DFT results

## ZrGeO4 (Cmmm)
N12 results
ΔEf: -2.47 eV atom⁻¹

## BaCuGaSn2 (No. 107)
hybrid DFT (HSE06) results
ΔEf: -0.45 eV atom⁻¹

## Cu2GeSSe2 (Cmc21)
DFT (r2SCAN) results
CBM effective mass: 0.07 mₑ

## CdMgSSe (R3m), -1.5% biaxial strain in the (0001) plane
DFT (PBEsol) results
remark: doubtful
ε∞ (isotropic average): 5.640
n_avg (long-wavelength limit, mean over directions): 2.375

## Th3Se3H3IBr2 (Cm)
MS0 results
remark: doubtful: it includes the strain energy of another functional's geometry
ΔEf: -1.46 eV atom⁻¹

## LiYSe2 (No. 141)
hybrid DFT (HSE06) results
average volume per atom: 23.2 Å^3/atom

## CaMg5As4 (No. 164)
hybrid DFT (HSE06) results
calculated electronic band gap: 1.67 eV

## ordered Hf0.5Zr0.5Au4 (No. 83)
PET-OMat-S (machine-learned potential) results
ΔEf: -0.44 eV atom⁻¹

## NiSiS3 (C2/m), on the lattice of PdSiS3
r2SCAN+rVV10 results
nearest-neighbor distance averaged over all atoms: 2.159 Å
mean distance d_avg of the 4 nearest atoms from the Ni site: 2.226 Å

## Ta2Fe2MoNi (No. 12)
PET-OMat-S (machine-learned potential) results
Hill shear modulus: 85.06 GPa
modulus of elasticity (Hill average): 223.5 GPa
highest Γ-point phonon frequency of the simulation cell: 346.2 cm⁻¹
mixing enthalpy with respect to R-3m Ta2Fe3Ni and R-3m Ta2Mo3Ni: 26.00 meV atom⁻¹
Poisson's ratio (Hill): 0.314
vL (polycrystal): 5.005 km s⁻¹

## GeBi4STe6 (No. 164)
hybrid DFT (HSE06) results
calculated minimum direct band gap: 0.778 eV

## La2SbTe (No. 160)
PET-MAD-S 1.6 (machine-learned potential) results
Hill shear modulus: 24.40 GPa
modulus of elasticity (Hill average): 63.30 GPa
c11: 75.85 GPa
c12: 33.97 GPa
c13: 39.39 GPa
c33: 94.75 GPa